{"compound": "PbSn2HgTe4 (lead tin mercury telluride)", "space_group": "Cmmm", "method": "DFT (LDA)", "N(E) within ~0.4 eV of E_F [states/eV per atom]": 0.277}
{"compound": "TaWMoN3 (tantalum tungsten molybdenum nitride)", "space_group": "R3", "system": "-0.75% strain applied along the [0001] axis", "method": "DFT-PBEsol", "N(E) within ~0.4 eV of E_F [states/eV per atom]": 0.412, "E_strain [meV atom⁻¹]": 1.351, "uniaxial stress σ (positive in tension) [GPa]": -5.324}